Simulation summary

AgLaPt2Al2 in P-3m1 by PET-MAD-S 1.6 (machine-learned potential) -> elastic constant C44 37.73 GPa, Poisson's ratio (Hill average) 0.319, longitudinal speed of sound in a polycrystal 3.986 km/s, transverse speed of sound in a polycrystal 2.056 km/s, elastic Debye temperature 255.8 K